Computed values

hydroxylated monoclinic HfO2(-111), with 2.3 terminal OH, 2.3 bridging OH and 2.3 H2O per nm², one impact of a neutral 25 eV Ar atom, incident along the normal, aimed at a point 0.1 Å from the highest Hf atom, on a line that passes 1.78 Å from O 1.0 Å below the top and 0.10 Å from Hf 2.1 Å below the top, slab at 0 K, depths below the host's highest atom, negative above it
functional: r2SCAN molecular dynamics
remark: one trajectory, not a mean
projectile depth in the 39.8 fs snapshot: 0.22 Å
projectile depth in the 48.8 fs snapshot: -0.40 Å
projectile depth in the 57.8 fs snapshot: -1.03 Å
projectile depth in the 66.8 fs snapshot: -1.67 Å

OH-bearing amorphous SiO2, rearranged, one impact of a neutral 25 eV Ar atom, incident along the normal, on a line that passes 1.06 Å from O 2.2 Å below the top and 1.50 Å from Si 2.4 Å below the top, slab at 0 K, depths below the host's highest atom, negative above it
functional: r2SCAN molecular dynamics
remark: one trajectory, not a mean; a learned potential made the glass
projectile depth in the 36 fs snapshot: 1.93 Å
projectile depth in the 46.5 fs snapshot: 2.44 Å
projectile depth in the 87 fs snapshot: 3.45 Å
projectile depth in the 147 fs snapshot: 2.47 Å
projectile depth in the 180 fs snapshot: 1.60 Å
projectile depth in the 229.5 fs snapshot: 0.29 Å

F-modified Si(100) (13.5 F nm⁻² added to the bare p(2×2) buckled-dimer reconstruction), one impact of a neutral 15 eV Ar atom, incident along the normal, on a line that passes 0.72 Å from F 1.0 Å above the top and 1.81 Å from Si 0.2 Å below the top, slab at 0 K, depths below the host's highest atom, negative above it
functional: r2SCAN molecular dynamics
remark: one trajectory, not a mean
projectile depth in the 1.3 fs snapshot: -4.16 Å
projectile depth in the 8.9 fs snapshot: -3.51 Å
projectile depth in the 16.7 fs snapshot: -2.87 Å
projectile depth in the 25.5 fs snapshot: -2.24 Å
projectile depth in the 39.7 fs snapshot: -1.72 Å
projectile depth in the 55.8 fs snapshot: -1.43 Å

adsorbate-free TiN(100), one impact of a neutral 50 eV Ar atom, incident at 75° from the normal, on a line that passes 1.24 Å from N at the top and 1.97 Å from Ti 0.2 Å below the top, slab at 0 K, depths below the host's highest atom, negative above it
functional: r2SCAN molecular dynamics
remark: one trajectory, not a mean
projectile depth in the 25.9 fs snapshot: -3.13 Å
projectile depth in the 30.1 fs snapshot: -2.96 Å
projectile depth in the 59.6 fs snapshot: -1.91 Å
projectile depth in the 70 fs snapshot: -1.75 Å
projectile depth in the 86 fs snapshot: -1.91 Å
projectile depth in the 121.9 fs snapshot: -3.11 Å

Mo(110)(2×1)-O at half-monolayer coverage, threefold-hollow sites, one impact of a neutral 35 eV Ar atom, incident along the normal, on a line that passes 0.97 Å from Mo 0.1 Å below the top and 1.70 Å from Mo at the top, slab at 0 K, depths below the host's highest atom, negative above it
functional: r2SCAN molecular dynamics
remark: one trajectory, not a mean
projectile depth in the 29.4 fs snapshot: -0.78 Å
projectile depth in the 41.7 fs snapshot: -0.75 Å
projectile depth in the 53.3 fs snapshot: -1.16 Å
projectile depth in the 64.6 fs snapshot: -1.77 Å
projectile depth in the 85.3 fs snapshot: -3.02 Å
projectile depth in the 95.6 fs snapshot: -3.64 Å

amorphous Al2O3 bearing F, in a rearranged configuration, one impact of a neutral 25 eV Ar atom, incident along the normal, on a line that passes 0.41 Å from Al 1.6 Å below the top and 1.94 Å from O 0.8 Å below the top, slab at 0 K, depths below the host's highest atom, negative above it
functional: r2SCAN molecular dynamics
remark: one trajectory, not a mean; a learned potential made the glass
projectile depth in the 55.7 fs snapshot: 0.29 Å
projectile depth in the 80.2 fs snapshot: -0.07 Å
projectile depth in the 103.1 fs snapshot: -0.49 Å
projectile depth in the 126.6 fs snapshot: -0.95 Å
projectile depth in the 174.5 fs snapshot: -1.96 Å
projectile depth in the 198.5 fs snapshot: -2.46 Å